Computed values

At the RPBE//rev-vdW-DF2 level, the reaction Ru(CH3)Cp(CO)2* → Ru(CH3)(CO)2* + (Cp)* on Ru(0001) precovered with 1.9 (Cp) per nm² (1.59 nm² cell) (remark: only an estimate, as no saddle converged) shows an energy of the activated complex relative to the reactant in the gas phase of 1.19 eV. At the optB88-vdW//rev-vdW-DF2 level, the elementary step SiH₃Cl* → SiH₂Cl* + H* on the Si termination of TaSi₂(101̄2) at 7.9 nm⁻² Br precoverage (supercell area of 1.53 nm²) (remark: the same calculation in rev-vdW-DF2 missed its lab check on clean surfaces' barriers; the layer has a lower arrangement that the search missed; the surface itself rearranges; may include a further rebuilding of the surface) shows an energy of the activated complex relative to the reactant in the gas phase of 0.92 eV. According to RPBE//rev-vdW-DF2, the reaction CH3OH* → CH3O* + H* on Ir(211) precovered with 1.6 (MeCp) per nm² (1.82 nm² cell) (remark: any barrier to entering the layer is left out) has an energy of the activated complex relative to the reactant in the gas phase of 0.38 eV. At the optB88-vdW//rev-vdW-DF2 level, the surface reaction MoOCl₃_ads → MoOCl₂_ads + Cl_ads on Mo(110) with 8.0 × 10¹⁴ cm⁻² of preadsorbed Cl (supercell area of 1.12 nm²) (remark: the same calculation in rev-vdW-DF2 missed its lab check on clean surfaces' barriers; the barrier may be too high, as the path starts above the reactants' lowest state) shows an energy of the activated complex relative to the reactant in the gas phase of 0.05 eV and a transition-state energy relative to that on the clean surface, both referenced to the gas phase of 5.15 eV. According to RPBE//rev-vdW-DF2, the formation of CH₂CHCH₂* and H* from CH₃CHCH₂* on the Al/Co-terminated CoAl(110) slab with AlCl preadsorbed at a surface density of 6.6 nm⁻² (supercell area of 0.91 nm²) (remark: the layer rearranges into a higher form than its reference, and a lower one may exist) has an energy of the activated complex relative to the reactant in the gas phase of 2.31 eV and a transition-state energy relative to that on the clean surface, both referenced to the gas phase of 2.13 eV. According to r²SCAN+rVV10//rev-vdW-DF2, the reaction Si2H6* → 2 SiH3* on Ni/Si-terminated NiSi(010) (axes b < a < c) (remark: the same calculation in rev-vdW-DF2 missed its lab check) has an energy of the activated complex relative to the reactant in the gas phase of -1.37 eV. According to RPBE//rev-vdW-DF2, the reaction Ni(CO)4* → Ni(CO)3* + CO* on Ni-terminated δ-Ni2Si(100) (axes b < a < c) precovered with 3.8 CO per nm² (supercell area of 1.05 nm²) (remark: the layer rearranges into a higher form than its reference, and a lower one may exist; only an estimate, as no saddle converged) has an energy of the activated complex relative to the reactant in the gas phase of -0.23 eV. At the rev-vdW-DF2 level, the dissociation of adsorbed ScBr₃ into adsorbed ScBr₂ and Br on Al/Sc-terminated Al₃Sc(111) at a preadsorbed Sc coverage of 10.3 nm⁻² (supercell area of 1.16 nm²) (remark: this method missed its lab check on clean surfaces' barriers) shows an energy of the activated complex relative to the reactant in the gas phase of -3.99 eV and a transition-state energy relative to that on the clean surface, both referenced to the gas phase of -1.57 eV.